the reaction MoH2(EtCp)2* → MoH2(cyclo[C(CH2CH2)CHCHCHCH])(EtCp)* + H* on Mo(110) precovered with 9.1 O per nm², 1.75 nm² cell by harmonic transition-state theory on optB88-vdW//rev-vdW-DF2 (remark: the same calculation in rev-vdW-DF2 missed its lab check on clean surfaces' barriers; an adsorbate's ring lies on the surface, and has nearly left its metal; may be too fast, as any rise to the separated fragments isn't counted) => log10 of the forward rate constant in s⁻¹ (200 °C) 0.8, log10 of the forward rate constant in s⁻¹ (300 °C) 2.7, log10 of the forward rate constant in s⁻¹ (400 °C) 4.0
Ir(111), with a quarter layer of O in fcc hollows (2×2), W atom (bonded to O and 4 Cl, and to O of the surface) of intact adsorbed WOCl4, coverage 0.98 per nm² by RPBE ΔSCF on r2SCAN+rVV10 geometries (remark: its lab check passed, but had no case like this; partly dissociated, with a bond stretched by over 18%; its calibration, in a metal, may not carry over; at best metastable, as a reacted form is lower; a bond of the surface opens; less sure for a transition metal in a compound) => core-level W 4f7/2 binding energy (from the Fermi level, calibrated to one measured line) 33.36 eV
non-crystalline In-Ga oxide of metal composition In:Ga = 1:2, O atom (bonded to 3 Ga; 3.73 Å from the defect) at interstitial H (charge -1; as a hydroxyl; nearest metals Ga at 2.5 Å, Ga at 2.6 Å, In at 2.6 Å, Ga at 2.8 Å and In at 2.8 Å) by LAK on r2SCAN geometries (remark: such values missed their lab check; a learned potential made the glass; metals trap two of the electrons, and in HSE06 such forms are almost never as stable as charge +1; includes a lasting rearrangement of the glass) => quadrupole coupling C_Q of ¹⁷O 4.45 MHz
non-crystalline In-Ga oxide of metal composition In:Ga = 1:1, O atom (bonded to 1 In and 2 Ga at 1.85 to 2.07 Å), quenched structure 6, no defects by HSE06 on r2SCAN geometries (remark: such values missed their lab check; a learned potential made the glass) => quadrupole coupling C_Q of ¹⁷O 4.80 MHz
amorphous multicomponent oxide with In, Ga and Zn cations in a mole ratio of 2:1:2, In atom (neighbours O at 2.09, 2.10, 2.14, 2.16 and 2.18 Å; nearest metal Zn at 2.96 Å; 2.33 Å from the defect) at an O vacancy (charge +2; the missing O was bonded to 3 In; nearest metals In at 2.3 Å, In at 2.4 Å, In at 2.5 Å, Zn at 3.2 Å and In at 3.4 Å) by r2SCAN ΔSCF (remark: not checked against measurements; a learned potential made the glass; includes a lasting rearrangement of the glass; without the cell's charged background, about 0.2 eV higher per unit of positive charge) => core-level In 3d binding-energy shift (relative to its element's mean in the defect-free film) 0.32 eV
hydroxylated (001) face of anatase-phase TiO2 bearing 4.7 terminal OH groups per square nanometer, Si atom (in C7H20NSi, which has no bond to the surface; bonded to 3 C and N) of reacted SiMe3(NEt2) (turned into C7H20NSi (with H from the slab, with no bond to the surface)), surface coverage 0.78 nm⁻² by PBEsol ΔSCF on r2SCAN+rVV10 geometries (remark: not checked against measurements; the real surface's full reconstruction is left out; other products may be lower) => core-level Si 2p3/2 binding-energy shift (relative to Si bonded to N and 3 C in gaseous SiMe3(NEt2)) 1.45 eV
the reaction SiH3SiH* → SiH3* + SiH* on Si/Ti-terminated Ti5Si3(0001) by rev-vdW-DF2 (remark: not checked against measurements; the program warned about an electronic state) => reaction energy (each species adsorbed separately) -1.13 eV
2H-MoS2 (P63/mmc), C on S's site next to C on S's site, 2H polytype, at the measured lattice, charge 0, D3h symmetry, local vibrational mode: the 3rd highest of 5, shared by the defect's C and C, 2-fold degenerate by DFT (PBEsol) => harmonic wavenumber 619 cm-1